## MgCd2O3(100) slab (Cmc21, no. 36), Cd-terminated, with O beneath
r²SCAN results
outer atoms move out from slab middle (Cd): -0.18 Å

## LuCu2Si2(103) slab (I4/mmm, no. 139), Cu-terminated, with Si beneath
r²SCAN results
outer atoms move out from slab middle (Cu): -0.30 Å

## CrMnIr2(111) slab (P4/mmm, no. 123), CrMnIr2-terminated, with CrMnIr2 beneath
r²SCAN results
outer atoms move out from slab middle (Mn): 0.02 Å
outer atoms move out from slab middle (Cr): 0.03 Å
outer atoms move out from slab middle (Ir): -0.08 Å

## LiCa4B3N6(100) slab (Im-3m, no. 229), terminated by a half layer of Ca, with N beneath
r²SCAN results
outer atoms move out from slab middle (Ca): -0.38 Å

## rock-salt LaSe(110) slab, LaSe-terminated, with LaSe beneath
r2SCAN+rVV10 results
outer atoms move out from slab middle (La): -0.21 Å
outer atoms move out from slab middle (Se): 0.07 Å

## Ba2ZnN2(110) slab (I4/mmm, no. 139), Ba2ZnN2-terminated, with Ba2ZnN2 beneath
r²SCAN results
outer atoms move out from slab middle (Zn): -0.06 Å
outer atoms move out from slab middle (N): -0.17 Å
outer atoms move out from slab middle (Ba): -0.03 Å

## C16H26Cu2N4O12(10-1) slab (P-1, no. 2), terminated by H (out of CH3O2), with H (out of H2O), CH (out of CH2O), H, C, H, 2 H, H, O, HO (out of CH2O), C, HO (out of H2O), C3N, CH2O2 (out of CH3O2) and O beneath
r2SCAN+rVV10 results
outer atoms move out from slab middle (H): -0.15 Å

## LuFe2Si2 (I4/mmm), (101) surface, ending in half a plane of Lu over Fe
r²SCAN results
outer atoms move out from slab middle (Lu): -0.29 Å

## MnFeGa(001) slab (Pnma, no. 62), Mn-terminated, with Ga beneath
r²SCAN results
outer atoms move out from slab middle (Mn): 0.04 Å

## CaIn2As2(10-11) slab (R-3m, no. 166), In-terminated, with As beneath
r2SCAN+rVV10 results
outer atoms move out from slab middle (In): -0.36 Å

## ordered Hf0.8Ti0.2N(310) slab (I4/m, no. 87), Hf4TiN5-terminated, with Hf4TiN5 beneath
r²SCAN results
outer atoms move out from slab middle (Hf): -0.10 Å
outer atoms move out from slab middle (N): 0.06 Å
outer atoms move out from slab middle (Ti): -0.22 Å

## Nb5B6(021) slab (Cmmm, no. 65), terminated by a half layer of Nb, with Nb, Nb and B beneath
r²SCAN results
outer atoms move out from slab middle (Nb): -0.20 Å